Computed values

At the DFT (PBEsol) level, Pt2Zn3 (#194) (in the unit cell of Pt2Sn3) shows a bulk modulus of 28 GPa. Experimentally, InN (P63mc) has a bulk modulus of 139 GPa (wurtzite, X-ray). At the DFT (PBEsol) level, wurtzite indium nitride (#186) shows a bulk modulus of 135 GPa. In experiments on AlP (F-43m), the bulk modulus is 95 GPa. At the DFT (r2SCAN) level, zincblende aluminum phosphide shows a bulk modulus of 91 GPa. According to PET-MAD-S 1.6 (machine-learned potential), Sc5GaN6 (#12) has a bulk modulus of 205 GPa. At the PET-OMAD-S (machine-learned potential) level, CdMg4S5 (#160) shows a bulk modulus of 57 GPa. According to SevenNet-l3i5 (machine-learned potential), Hf2Ta3NbN6 (P-6m2) has a bulk modulus of 295 GPa. In the lab, Pd (Fm-3m) shows a bulk modulus of 181 GPa (fcc). At the DFT (r2SCAN) level, face-centered cubic palladium shows a bulk modulus of 186 GPa. According to PBE+D3(BJ), W2SeTe3 (#156) has a bulk modulus of 51 GPa. At the PET-OMat-S (machine-learned potential) level, HfTi4N5 (I4/m) shows a bulk modulus of 264 GPa. At the PET-MAD-S 1.6 (machine-learned potential) level, Sr3PbF8 (#65) shows a bulk modulus of 74 GPa. At the PET-MAD-S 1.6 (machine-learned potential) level, NaMoC3 (#221) shows a bulk modulus of 141 GPa. Experimentally, Cu (Fm-3m) has a bulk modulus of 137.8 GPa. According to GFN1-xTB (tight binding), copper (#225) has a bulk modulus of 72 GPa. At the PBE+D3(BJ) level, AlBAs2 (P-6m2) shows a bulk modulus of 44 GPa. According to PET-OMAD-S+D3(BJ) (machine-learned potential), CsRbSn2Cl6 (#123) has a bulk modulus of 26 GPa. According to PET-OMAD-S+D3(BJ) (machine-learned potential), WSSe (#164) has a bulk modulus of 80 GPa. At the PET-OMat-S (machine-learned potential) level, TiNbCo4Al2 (#166) shows a bulk modulus of 179 GPa. According to DFT (PBE), TiSi (Fm-3m) has a bulk modulus of 116 GPa. At the DFT (PBE) level, ScGaO3 (#155) shows a bulk modulus of 183 GPa. According to MACE-MPA-0 (machine-learned potential), PdCoSi2 (#123) (remark: doubtful: it relaxed to a cell whose proportions differ from the given one's by over 8%) has a bulk modulus of 246 GPa. According to DFT (PBE), Cs2SnI6 (Fm-3m) has a bulk modulus of 7 GPa. According to CHGNet 0.3.0 (machine-learned potential), SrFeOTe (Cmcm) (remark: doubtful: it relaxed to a cell whose proportions differ from the given one's by over 8%) has a bulk modulus of 35 GPa. According to PET-MAD-S 1.6 (machine-learned potential), YSc6InN8 (#12) has a bulk modulus of 182 GPa. At the DFT (PBEsol) level, Sr2HfNbO6 (#123) shows a bulk modulus of 179 GPa. According to MACE-MPA-0 (machine-learned potential), L12 Fe3Ni has a bulk modulus of 131 GPa.